{"formula": "θ-Al2O3", "sg": "C2/m", "case": "vacancy–N complex (v_Al–N_O), charge -3, spin 1/2, on the Al site with 4 O at a mean 1.77 Å and the O site with 3 Al at a mean 1.83 Å, about Cs symmetry, nucleus: O with 4 Al at 1.78 to 2.06 Å, 2.56 Å from the atom with the most spin", "xc": "DD-PBE0 on HSE06 geometries", "isotropic ¹⁷O HFCC [MHz]": -12.6, "¹⁷O anisotropic HFCC A_aniso (A∥ = A_iso + 2A_aniso) [MHz]": -3.29, "¹⁷O nuclear quadrupole coupling e²Qq/h [MHz]": -0.97, "net spin within the atom's Voronoi cell [electrons]": 0.018}